DFT results

Q: What does GGA-PBEsol give for Co2Ni4Al9 (space group R3)?
A: The formation energy is -0.58 eV atom⁻¹.

Task: estimate the SCAN+rVV10 result for the point defect Zr(Ti)^{×} in a sheet of ordered Zr0.25Ti0.75Se2 (supercell of 36 atoms).
Answer: ionization potential (IP) 5.49 eV

Q: What does GGA-PBEsol give for Mg6Nb4O15F (space group Cm)?
A: The largest local magnetic moment (spin contribution) is 0.401 μ_B.

Task: estimate the mBEEF result for the (11-20) surface of BaRhO6I (space group P312) (film thickness 5.2 Å).
Answer: conduction band minimum below the vacuum level 4.77 eV

Q: What does vdW-DF3-opt1 give for RuRhAlSi (space group F-43m)?
A: The N(E) within ~0.2 eV of EF is 0.301 states/eV per atom and the mean magnitude of the group velocity on the Fermi surface is 4.022 10⁵ m/s.

Q: What does r2SCAN+rVV10 give for the point defect Cd(Th)^{×} in ThCdNAs (space group R-3m) (32-atom supercell, referenced to the pure elements)?
A: The defect formation enthalpy ΔHf is 7.61 eV.

Task: estimate the r²SCAN result for the (110) surface of Y4RuCu3 (space group P4/mmm) (9.6 Å film).
Answer: mean NN distance 2.818 Å, film thickness t from the outermost nuclear positions 7.480 Å and smallest interatomic separation 2.760 Å

Q: What does r²SCAN give for a vanadium-on-Nb substitution in HfNb2Mo (space group P4/mmm) (1 out of 16)?
A: The cell length a is 3.242 Å, the lattice parameter c is 6.924 Å, the average distance from the dopant site to its 13 nearest neighbors is 2.972 Å and the ΔV/V (per-atom volumes) is -0.779 %.

Q: What does r2SCAN+SOC give for the (10-10) surface of Ba2SrAu6 (space group P6/mmm) (film thickness 14.3 Å) (remark: doubtful: it includes the strain energy of another functional's geometry)?
A: The surface energy per unit area is 0.75 J/m².

Q: What does GGA-PBEsol give for Be substituting for Ge in GeS2 (space group I-42d) (1 in 10)?
A: The total magnetic moment per cell is 2 μ_B and the largest local magnetic moment (spin contribution) is 0.196 μ_B.

Q: What does LDA give for Mg2ZnCdS4 (space group Cm)?
A: The conduction-band effective mass is 0.20 mₑ.

Task: estimate the HSE12 result for CoAuCu4Sn6 (space group C2/m).
Answer: theoretical electronic band gap 0.00 eV